DFT results

Calculations on Ag₂CaPd (space group Cmcm, #63) with DFT-r2SCAN yield a nearest-neighbour Pd–Ag distance of 2.72 angstrom and a nearest-neighbour Ca–Pd distance of 2.87 angstrom.
With DFT-r2SCAN, we obtain for In₃Pt₁₂Rh (space group P4/mmm, #123) a nearest-neighbour Pt–Pt distance of 2.76 angstrom, a nearest-neighbour Rh–Pt distance of 2.76 angstrom and a nearest-neighbour Pt–In distance of 2.83 angstrom.
With r2SCAN+rVV10, we obtain for Po₈RbY₅ (space group C2/m, #12) a nearest-neighbour Y–Po distance of 3.09 angstrom and a nearest-neighbour Rb–Po distance of 4.05 angstrom.
Calculations on Hg₂PuRb₂Te₄ (space group C2/m, #12) with r2SCAN+rVV10 yield a nearest-neighbour Hg–Te distance of 2.85 angstrom, a nearest-neighbour Pu–Te distance of 3.21 angstrom and a nearest-neighbour Rb–Te distance of 3.72 angstrom.
With r2SCAN+rVV10, we obtain for Br₁₀NiSc₆ (space group P1̄, #2) a nearest-neighbour Ni–Sc distance of 2.43 angstrom and a nearest-neighbour Sc–Br distance of 2.63 angstrom.
Calculations on Cu₄Ga₂ScZr (space group P6̄m2, #187) with DFT-r2SCAN yield a nearest-neighbour Cu–Ga distance of 2.48 angstrom, a nearest-neighbour Sc–Cu distance of 2.69 angstrom and a nearest-neighbour Zr–Cu distance of 2.72 angstrom.
With r2SCAN+rVV10, we obtain for Ba3Pd2Bi3 (space group Cmcm) a nearest-neighbour Pd–Bi distance of 2.83 angstrom and a nearest-neighbour Ba–Bi distance of 3.43 angstrom.
Calculations on As₂Mg₂O₈Ra (space group R3̄, #148) with DFT-r2SCAN yield a nearest-neighbour As–O distance of 1.66 angstrom, a nearest-neighbour Mg–O distance of 2.06 angstrom and a nearest-neighbour Ra–O distance of 2.97 angstrom.
With r2SCAN+rVV10, we obtain for C₈H₈Cl₂CuNO₂ (space group P1̄, #2) a nearest-neighbour H–O distance of 1.01 angstrom, a nearest-neighbour N–H distance of 1.03 angstrom, a nearest-neighbour H–C distance of 1.08 angstrom, a nearest-neighbour C–O distance of 1.24 angstrom, a nearest-neighbour C–C distance of 1.37 angstrom and a nearest-neighbour Cu–C distance of 2.02 angstrom.
Calculations on YZrRuIr (space group F-43m) with DFT-r2SCAN yield a nearest-neighbour Y–Ru distance of 2.89 angstrom, a nearest-neighbour Zr–Ir distance of 2.89 angstrom and a nearest-neighbour Zr–Ru distance of 2.89 angstrom.
With DFT-r2SCAN, we obtain for As₂BeK₂Mg (space group Ibam, #72) a nearest-neighbour Be–As distance of 2.44 angstrom, a nearest-neighbour Mg–As distance of 2.66 angstrom and a nearest-neighbour K–As distance of 3.18 angstrom.
Calculations on MgZr₈ (space group I4/mmm, #139) with DFT-r2SCAN yield a nearest-neighbour Zr–Zr distance of 3.12 angstrom and a nearest-neighbour Mg–Zr distance of 3.20 angstrom.
With DFT-r2SCAN, we obtain for Ba2ScZn3Sn4 (space group P-4m2) a nearest-neighbour Zn–Sn distance of 2.75 angstrom, a nearest-neighbour Sc–Sn distance of 2.89 angstrom and a nearest-neighbour Ba–Zn distance of 3.64 angstrom.
Calculations on K₂MgS₆Sn₂ (space group C2/m, #12) with r2SCAN+rVV10 yield a nearest-neighbour Sn–S distance of 2.56 angstrom, a nearest-neighbour Mg–S distance of 2.62 angstrom and a nearest-neighbour K–S distance of 3.15 angstrom.
Calculations on Cl₆NiRbRh (space group P312, #149) with r2SCAN+U+rVV10 yield a nearest-neighbour Rh–Cl distance of 2.35 angstrom, a nearest-neighbour Ni–Cl distance of 2.40 angstrom and a nearest-neighbour Rb–Cl distance of 3.23 angstrom.
Calculations on CsSO3F (space group P21/c) with DFT-r2SCAN yield a nearest-neighbour S–O distance of 1.44 angstrom, a nearest-neighbour S–F distance of 1.62 angstrom and a nearest-neighbour Cs–O distance of 3.13 angstrom.
With r2SCAN+U, we obtain for KMnP3O9 (space group R3) a nearest-neighbour P–O distance of 1.49 angstrom, a nearest-neighbour Mn–O distance of 2.16 angstrom and a nearest-neighbour K–O distance of 2.80 angstrom.
Calculations on MoN₆Na₃Np₂ (space group C2/m, #12) with DFT-r2SCAN yield a nearest-neighbour Mo–N distance of 2.15 angstrom, a nearest-neighbour Np–N distance of 2.22 angstrom and a nearest-neighbour Na–N distance of 2.53 angstrom.
With DFT-r2SCAN, we obtain for Pd₃ScZr₂ (space group P4/mmm, #123) a nearest-neighbour Sc–Pd distance of 2.83 angstrom and a nearest-neighbour Zr–Pd distance of 2.90 angstrom.
Calculations on ordered Ba₀.₅Sr₀.₅ (space group P2₁/m, #11) with DFT-r2SCAN yield a nearest-neighbour Ba–Sr distance of 4.23 angstrom.
Calculations on AuRhS₂ (space group P2/c, #13) with DFT-r2SCAN yield a nearest-neighbour Au–S distance of 2.33 angstrom and a nearest-neighbour Rh–S distance of 2.33 angstrom.
With r2SCAN+rVV10, we obtain for AuGa₄Te₇ (space group Pmn2₁, #31) a nearest-neighbour Ga–Te distance of 2.61 angstrom and a nearest-neighbour Au–Te distance of 2.64 angstrom.
With r2SCAN+rVV10, we obtain for As₅Sn₆ (space group C2/m, #12) a nearest-neighbour Sn–As distance of 2.77 angstrom.
Calculations on C₃Cr₄P₃V₂ (space group C2/c, #15) with DFT-r2SCAN yield a nearest-neighbour Cr–C distance of 2.04 angstrom, a nearest-neighbour V–C distance of 2.06 angstrom and a nearest-neighbour Cr–P distance of 2.40 angstrom.